Computed values

Calculations on cesium antimony bromide in P-3m1 with r2SCAN and r2SCAN+rVV10 yield a static dielectric constant ε_0 of 11.0.
Calculations on AgMoO3F in P21/m with r²SCAN yield a static dielectric constant ε_0 of 15.6.
With r²SCAN, we obtain for scandium(III) selenide in P-31c a static dielectric constant ε_0 of 20.5.
Calculations on SnBSe3 in P1 with r2SCAN and r2SCAN+rVV10 yield a static dielectric constant ε_0 of 18.4.
Calculations on La2ZrSe5 (lanthanum zirconium selenide) in Pnma with r2SCAN and r2SCAN+rVV10 yield a static dielectric constant ε_0 of 21.7.
With r2SCAN+U and HSE06, we obtain for Ca2TaWO6 (calcium tantalum tungsten oxide) in P21/c a static dielectric constant ε_0 of 19.1.
Calculations on sodalite-type Mg4P6N12S with r²SCAN yield a static dielectric constant ε_0 of 7.4.
With r2SCAN and r2SCAN+rVV10, we obtain for Ga2AlAsSe3 in Cm a static dielectric constant ε_0 of 10.2.
Calculations on BaTi6O13 in P-1 with r²SCAN yield a static dielectric constant ε_0 of 46.1.
With r2SCAN+U and HSE06, we obtain for Mn2(HPO3)F2 in Pnma a static dielectric constant ε_0 of 7.0.
With r2SCAN+U and HSE06, we obtain for Ta2VO6 (tantalum vanadium oxide) in C2/m a static dielectric constant ε_0 of 13.3.
Calculations on X2-Lu2SiO5 in C2/c with r²SCAN yield a static dielectric constant ε_0 of 10.8.
With r2SCAN and HSE06, we obtain for sternbergite (AgFe2S3) in Cmce a static dielectric constant ε_0 of 10.3.
Calculations on GaSbTe3 in P21/m with r2SCAN and r2SCAN+rVV10 yield a static dielectric constant ε_0 of 44.8.
Calculations on KHS2O7 in P21/c with r²SCAN yield a static dielectric constant ε_0 of 5.0.
Calculations on BaZnS2 (barium zinc sulfide) in Pnma with r2SCAN and r2SCAN+rVV10 yield a static dielectric constant ε_0 of 11.3.
Calculations on Ba3Zr2TiO9 (barium zirconium titanium oxide) in P-3m1 with r²SCAN yield a static dielectric constant ε_0 of 90.2.
Calculations on NaSr4B3N6 in Im-3m with r²SCAN yield a static dielectric constant ε_0 of 12.1.
With r2SCAN and r2SCAN+rVV10, we obtain for CsCu2Sc3Te6 (cesium copper scandium telluride) in C2/m a static dielectric constant ε_0 of 19.1.
Calculations on NaSr3SbO6 in R-3c with r²SCAN yield a static dielectric constant ε_0 of 11.9.
Calculations on Rb2UF6 in Cmcm with r2SCAN+U and HSE06 (remark: has imaginary modes) yield a static dielectric constant ε_0 of 8.1.
With r²SCAN, we obtain for BiZnF5 (bismuth zinc fluoride) in C2/c (remark: has imaginary modes) a static dielectric constant ε_0 of 14.3.
Calculations on NiMnO2F2 in P2/c with r2SCAN+U and HSE06 yield a static dielectric constant ε_0 of 8.8.
Calculations on Na3Eu(CO3)3 in Ama2 with r2SCAN and HSE06 yield a static dielectric constant ε_0 of 7.3.